First-principles data

DFT-r2SCAN gives Pb substituting for P (site 1 of 2) in hexagonal calcium monophosphide (space group P-62m) (1 out of 18) a cell length a of 7.692 Å, a c-axis length of 5.784 Å, an average distance from the dopant atom to the nearest neighboring atom of 2.593 Å and a per-atom volume change ΔV/V<sub>0</sub> of 2.481 %.
r2SCAN+SOC gives a (10-11) slab of hexagonal Ag<sub>3</sub>Te (space group P6<sub>3</sub>/mmc) (10.6 Å thick film) (remark: doubtful: it includes the strain energy of another functional's geometry) a surface energy of 0.19 J m⁻².
MACE-MPA-0 (machine-learned potential) gives tetragonal Sc<sub>4</sub>PS<sub>4</sub> (space group I4/m) a bulk elastic modulus of 67 GPa.
DFT-r2SCAN gives Sb substituting for Se in orthorhombic ordered CdSe<sub>0.5</sub>Te<sub>0.5</sub> (space group Pmc2<sub>1</sub>) (1 out of 8) a ΔE<sub>sub</sub> of 2.24 eV.
DFT-HSE06 predicts that the (001) surface of FrGaS2 (space group C2/c) (10.9 Å film) has a mean nearest-neighbor separation of 2.577 Å, a height difference between the highest and lowest nuclei in the film of 10.03 Å and a shortest nearest-neighbor distance of 2.096 Å.
r2SCAN+D3(BJ) gives Cd substituting for In (site 3 of 5) in In5Ga3Se5S3 (space group Cm) (20% Cd) a cell length a of 32.73 Å, a unit cell dimension b of 3.905 Å, a c-axis length of 6.756 Å, an average distance from the dopant site to its 4 nearest neighbors of 2.571 Å and a per-atom volume change ΔV/V<sub>0</sub> of -0.419 %.
mTASK gives Ru substituting for Zn in monoclinic Ba<sub>2</sub>ZnO<sub>3</sub> (space group C2/c) (1 out of 4) (remark: doubtful: a missing or small moment may come from starting with too little spin, or none) a net magnetic moment of the simulation cell (spin only) of 2 Bohr magnetons and a largest atomic spin magnetic moment of 1.537 Bohr magnetons.
LC-ωPBE gives Ru substituting for V in TaVO5 (space group Pnma) (1 in 4) (remark: doubtful) a calculated widest DOS gap near the Fermi level E<sub>F</sub> of 7.157 eV.
SCAN+rVV10 predicts that In substituting for Cd in cubic FrCdCl<sub>3</sub> (space group Pm-3m) (1 out of 8) (remark: doubtful: it includes the strain energy of another functional's geometry) has a ΔE<sub>sub</sub> of 0.64 eV.
DFT-HSE06 predicts that cubic NaAu<sub>3</sub>HfTe<sub>4</sub> (space group P-43m) has a calculated widest DOS gap near the Fermi level E<sub>F</sub> of 1.419 eV and a calculated E<sub>LUMO</sub> − E<sub>HOMO</sub> of 1.419 eV.
DFT-PBEsol gives a film with its surfaces parallel to the (100) planes of YRu<sub>2</sub>GeSi (thickness ≈ 8 Å) a DOS within ~0.2 eV of E<sub>F</sub> of 0.803 states/eV per atom.
DFT-HSE06 gives a neutral Rh antisite on the Ag site in tetragonal Rh<sub>2</sub>AgGa<sub>2</sub> (space group P4/mbm) (30-site supercell) a DOS within ~0.4 eV of E<sub>F</sub> of 0.322 states/eV per atom.